{"compound": "CaHgGeSe3", "space_group": "P-6", "method": "GGA-PBE", "enthalpy of formation [eV/atom]": -0.58}
{"compound": "PbGe2SiO8", "space_group": "Pmmm", "method": "GGA-PBE", "enthalpy of formation [eV/atom]": -1.42}
{"compound": "AlGaInP3", "space_group": "P3m1, no. 156", "method": "SevenNet-l3i5 (machine-learned potential)", "enthalpy of formation [eV/atom]": -0.41}
{"compound": "Lu2MnNiO6", "space_group": "P21/c", "method": "PBE+U", "enthalpy of formation [eV/atom]": -2.90}